Calculated properties

Within a collision-limit estimate on r²SCAN-D4//PBE0-D3(BJ), the gas-phase reaction MnBr2 → MnBr + Br (remark: not checked against measurements) is found to have a log₁₀ of the upper-bound high-pressure-limit rate coefficient in s⁻¹ at 200 °C of -25.5, a log₁₀ of the upper-bound high-pressure-limit rate coefficient in s⁻¹ at 300 °C of -18.1 and a log₁₀ of the upper-bound high-pressure-limit rate coefficient in s⁻¹ at 400 °C of -12.9.

Within a collision-limit estimate on PBE0-D3(BJ), the gas-phase reaction SnMe3(iPr-amd) → SnMe3 + iPr-amd (iPr-amd: N,N'-diisopropylacetamidinato) (remark: not checked against measurements) is found to have a log₁₀ of the upper-bound high-pressure-limit rate coefficient in s⁻¹ at 200 °C of -11.6, a log₁₀ of the upper-bound high-pressure-limit rate coefficient in s⁻¹ at 300 °C of -6.0 and a log₁₀ of the upper-bound high-pressure-limit rate coefficient in s⁻¹ at 400 °C of -2.0.

Within a collision-limit estimate on r²SCAN-D4//PBE0-D3(BJ), the gas-phase reaction As(CF3)3 → As(CF3)2 + CF3 (remark: not checked against measurements) is found to have a log₁₀ of the upper-bound high-pressure-limit rate coefficient in s⁻¹ at 200 °C of -6.2, a log₁₀ of the upper-bound high-pressure-limit rate coefficient in s⁻¹ at 300 °C of -1.6 and a log₁₀ of the upper-bound high-pressure-limit rate coefficient in s⁻¹ at 400 °C of 1.6.

Within a collision-limit estimate on CCSD(T)//PBE0-D3(BJ), the gas-phase reaction ScCl2(OtBu) → ScCl2 + OtBu (remark: not checked against measurements) is found to have a log₁₀ of the upper-bound high-pressure-limit rate coefficient in s⁻¹ at 200 °C of -38.8, a log₁₀ of the upper-bound high-pressure-limit rate coefficient in s⁻¹ at 300 °C of -28.8 and a log₁₀ of the upper-bound high-pressure-limit rate coefficient in s⁻¹ at 400 °C of -21.8.

Within a collision-limit estimate on CCSD(T)//PBE0-D3(BJ), the gas-phase reaction Bi(iPr)Cl2 → BiCl2 + iPr (remark: not checked against measurements) is found to have a log₁₀ of the upper-bound high-pressure-limit rate coefficient in s⁻¹ at 200 °C of -2.5, a log₁₀ of the upper-bound high-pressure-limit rate coefficient in s⁻¹ at 300 °C of 1.3 and a log₁₀ of the upper-bound high-pressure-limit rate coefficient in s⁻¹ at 400 °C of 4.0.

the gas-phase reaction GeH3Cl → GeH2Cl + H was studied in a collision-limit estimate on ωB97M(2)//PBE0-D3(BJ) (remark: not checked against measurements), where its log₁₀ of the upper-bound high-pressure-limit rate coefficient in s⁻¹ at 200 °C equals -21.4, its log₁₀ of the upper-bound high-pressure-limit rate coefficient in s⁻¹ at 300 °C equals -14.7 and its log₁₀ of the upper-bound high-pressure-limit rate coefficient in s⁻¹ at 400 °C equals -9.9.

the gas-phase reaction Ga(iPr)Cl2 → GaCl2 + iPr was studied in a collision-limit estimate on CCSD(T)//PBE0-D3(BJ) (remark: not checked against measurements), where its log₁₀ of the upper-bound high-pressure-limit rate coefficient in s⁻¹ at 200 °C equals -12.6, its log₁₀ of the upper-bound high-pressure-limit rate coefficient in s⁻¹ at 300 °C equals -7.0 and its log₁₀ of the upper-bound high-pressure-limit rate coefficient in s⁻¹ at 400 °C equals -3.1.

Within a collision-limit estimate on r²SCAN-D4//PBE0-D3(BJ), the gas-phase reaction ZnCl2(PMe3) → ZnCl2 + PMe3 (remark: not checked against measurements) is found to have a log₁₀ of the upper-bound high-pressure-limit rate coefficient in s⁻¹ at 200 °C of 4.6, a log₁₀ of the upper-bound high-pressure-limit rate coefficient in s⁻¹ at 300 °C of 6.7 and a log₁₀ of the upper-bound high-pressure-limit rate coefficient in s⁻¹ at 400 °C of 8.2.

the gas-phase reaction SiMe3(StBu) → SiMe3 + StBu was studied in a collision-limit estimate on CCSD(T)//PBE0-D3(BJ) (remark: not checked against measurements), where its log₁₀ of the upper-bound high-pressure-limit rate coefficient in s⁻¹ at 200 °C equals -21.6, its log₁₀ of the upper-bound high-pressure-limit rate coefficient in s⁻¹ at 300 °C equals -14.4 and its log₁₀ of the upper-bound high-pressure-limit rate coefficient in s⁻¹ at 400 °C equals -9.4.

the gas-phase reaction SnMe2(NH2)2 → SnMe(NH2)2 + Me was studied in a collision-limit estimate on ωB97M-V//PBE0-D3(BJ) (remark: not checked against measurements), where its log₁₀ of the upper-bound high-pressure-limit rate coefficient in s⁻¹ at 200 °C equals -12.2, its log₁₀ of the upper-bound high-pressure-limit rate coefficient in s⁻¹ at 300 °C equals -6.8 and its log₁₀ of the upper-bound high-pressure-limit rate coefficient in s⁻¹ at 400 °C equals -3.0.

Within a collision-limit estimate on r²SCAN-D4//PBE0-D3(BJ), the gas-phase reaction Mo(OMe)5 → Mo(OMe)4 + OMe (remark: not checked against measurements; a ground state's spin is unsure) is found to have a log₁₀ of the upper-bound high-pressure-limit rate coefficient in s⁻¹ at 200 °C of -16.4, a log₁₀ of the upper-bound high-pressure-limit rate coefficient in s⁻¹ at 300 °C of -10.5 and a log₁₀ of the upper-bound high-pressure-limit rate coefficient in s⁻¹ at 400 °C of -6.3.

Within a collision-limit estimate on PBE0-D3(BJ), the gas-phase reaction Si(NMe2)3(NEt2) → Si(NMe2)3 + NEt2 (remark: not checked against measurements) is found to have a log₁₀ of the upper-bound high-pressure-limit rate coefficient in s⁻¹ at 200 °C of -20.9, a log₁₀ of the upper-bound high-pressure-limit rate coefficient in s⁻¹ at 300 °C of -13.6 and a log₁₀ of the upper-bound high-pressure-limit rate coefficient in s⁻¹ at 400 °C of -8.4.

the gas-phase reaction AlMe2(OSiH3) → AlMe2 + OSiH3 was studied in a collision-limit estimate on PBE0-D3(BJ) (remark: not checked against measurements), where its log₁₀ of the upper-bound high-pressure-limit rate coefficient in s⁻¹ at 200 °C equals -42.9, its log₁₀ of the upper-bound high-pressure-limit rate coefficient in s⁻¹ at 300 °C equals -32.4 and its log₁₀ of the upper-bound high-pressure-limit rate coefficient in s⁻¹ at 400 °C equals -25.0.

the gas-phase reaction InH2Br → InH2 + Br was studied in a collision-limit estimate on CCSD(T)//PBE0-D3(BJ) (remark: not checked against measurements), where its log₁₀ of the upper-bound high-pressure-limit rate coefficient in s⁻¹ at 200 °C equals -23.5, its log₁₀ of the upper-bound high-pressure-limit rate coefficient in s⁻¹ at 300 °C equals -16.6 and its log₁₀ of the upper-bound high-pressure-limit rate coefficient in s⁻¹ at 400 °C equals -11.8.

the gas-phase reaction MoMe6 → MoMe5 + Me was studied in a collision-limit estimate on PBE0-D3(BJ) (remark: not checked against measurements), where its log₁₀ of the upper-bound high-pressure-limit rate coefficient in s⁻¹ at 200 °C equals 10.0, its log₁₀ of the upper-bound high-pressure-limit rate coefficient in s⁻¹ at 300 °C equals 11.7 and its log₁₀ of the upper-bound high-pressure-limit rate coefficient in s⁻¹ at 400 °C equals 12.9.

the gas-phase reaction InF2(OH) → InF2 + OH was studied in a collision-limit estimate on ωB97M-V//PBE0-D3(BJ) (remark: not checked against measurements), where its log₁₀ of the upper-bound high-pressure-limit rate coefficient in s⁻¹ at 200 °C equals -19.4, its log₁₀ of the upper-bound high-pressure-limit rate coefficient in s⁻¹ at 300 °C equals -13.0 and its log₁₀ of the upper-bound high-pressure-limit rate coefficient in s⁻¹ at 400 °C equals -8.5.

Within a collision-limit estimate on ωB97M(2)//PBE0-D3(BJ), the gas-phase reaction HfCl3(OtBu) → HfCl3 + OtBu (remark: not checked against measurements) is found to have a log₁₀ of the upper-bound high-pressure-limit rate coefficient in s⁻¹ at 200 °C of -39.8, a log₁₀ of the upper-bound high-pressure-limit rate coefficient in s⁻¹ at 300 °C of -29.4 and a log₁₀ of the upper-bound high-pressure-limit rate coefficient in s⁻¹ at 400 °C of -22.2.

Within a collision-limit estimate on ωB97M(2)//PBE0-D3(BJ), the gas-phase reaction Si(NHEt)(OMe)3 → Si(OMe)3 + NHEt (remark: not checked against measurements) is found to have a log₁₀ of the upper-bound high-pressure-limit rate coefficient in s⁻¹ at 200 °C of -30.9, a log₁₀ of the upper-bound high-pressure-limit rate coefficient in s⁻¹ at 300 °C of -22.0 and a log₁₀ of the upper-bound high-pressure-limit rate coefficient in s⁻¹ at 400 °C of -15.8.

Within a collision-limit estimate on ωB97M-V//PBE0-D3(BJ), the gas-phase reaction NbCl4(OEt) → NbCl4 + OEt (remark: not checked against measurements; unsure, as CCSD(T) disagrees) is found to have a log₁₀ of the upper-bound high-pressure-limit rate coefficient in s⁻¹ at 200 °C of -14.0, a log₁₀ of the upper-bound high-pressure-limit rate coefficient in s⁻¹ at 300 °C of -8.1 and a log₁₀ of the upper-bound high-pressure-limit rate coefficient in s⁻¹ at 400 °C of -4.0.

the gas-phase reaction TaBr2 → TaBr + Br was studied in a collision-limit estimate on CCSD(T)//PBE0-D3(BJ) (remark: not checked against measurements; a ground state's spin is unsure; spin-orbit coupling is treated only roughly), where its log₁₀ of the upper-bound high-pressure-limit rate coefficient in s⁻¹ at 200 °C equals -34.0, its log₁₀ of the upper-bound high-pressure-limit rate coefficient in s⁻¹ at 300 °C equals -25.2 and its log₁₀ of the upper-bound high-pressure-limit rate coefficient in s⁻¹ at 400 °C equals -19.0.

Within a collision-limit estimate on ωB97M(2)//PBE0-D3(BJ), the gas-phase reaction Al(OiPr)3 → Al(OiPr)2 + OiPr (remark: not checked against measurements) is found to have a log₁₀ of the upper-bound high-pressure-limit rate coefficient in s⁻¹ at 200 °C of -32.5, a log₁₀ of the upper-bound high-pressure-limit rate coefficient in s⁻¹ at 300 °C of -23.0 and a log₁₀ of the upper-bound high-pressure-limit rate coefficient in s⁻¹ at 400 °C of -16.4.

the gas-phase reaction [Sr(OtBu)2]2 → 2 Sr(OtBu)2 was studied in a collision-limit estimate on ωB97M-V//PBE0-D3(BJ) (remark: not checked against measurements), where its log₁₀ of the upper-bound high-pressure-limit rate coefficient in s⁻¹ at 200 °C equals -7.1, its log₁₀ of the upper-bound high-pressure-limit rate coefficient in s⁻¹ at 300 °C equals -2.0 and its log₁₀ of the upper-bound high-pressure-limit rate coefficient in s⁻¹ at 400 °C equals 1.6.

Within a collision-limit estimate on r²SCAN-D4//PBE0-D3(BJ), the gas-phase reaction NbF4(NHtBu) → NbF4 + NHtBu (remark: not checked against measurements) is found to have a log₁₀ of the upper-bound high-pressure-limit rate coefficient in s⁻¹ at 200 °C of -15.4, a log₁₀ of the upper-bound high-pressure-limit rate coefficient in s⁻¹ at 300 °C of -9.2 and a log₁₀ of the upper-bound high-pressure-limit rate coefficient in s⁻¹ at 400 °C of -4.8.

Within a collision-limit estimate on r²SCAN-D4//PBE0-D3(BJ), the gas-phase reaction Y(hfac)3 → Y(hfac)2 + hfac (hfac: hexafluoroacetylacetonato) (remark: not checked against measurements) is found to have a log₁₀ of the upper-bound high-pressure-limit rate coefficient in s⁻¹ at 200 °C of -28.5, a log₁₀ of the upper-bound high-pressure-limit rate coefficient in s⁻¹ at 300 °C of -19.8 and a log₁₀ of the upper-bound high-pressure-limit rate coefficient in s⁻¹ at 400 °C of -13.6.